Calculated properties

crystal, space group, system, theory, (+1/−1) CTL above the VBM [eV], (+1/−1) CTL below the CBM [eV]
Al2O3, Pbcn, interstitial H, HSE06, 5.46, 2.03